Calculated properties

compound, symmetry, case, method, remark, result
MoP, "P-6m2, hexagonal", "Mn solute, element-rich limits at μ_i = μ_i(pure element) or where a vacancy formation energy reaches zero, other compounds neglected", r²SCAN, this method missed its lab check, "equilibrium activation energy Q for diffusion via Mo vacancies in the Mo-rich limit, measured from its lowest-energy site 6.04 eV; equilibrium activation energy for diffusion by the Mo vacancy mechanism, relative to its most stable site (P-rich limit) 4.63 eV"
Mo3Si, Pm-3n, "dissolved Ti, rich limits set by the pure elements or spontaneous vacancies, ignoring other compounds", PBEsol on r2SCAN geometries, the same calculation in r2SCAN missed its lab check, "equilibrium activation energy Q for diffusion via Mo vacancies in the Mo-rich limit, measured from its lowest-energy site 5.55 eV; equilibrium activation energy for diffusion by the Mo vacancy mechanism, relative to its most stable site (Si-rich limit) 5.05 eV"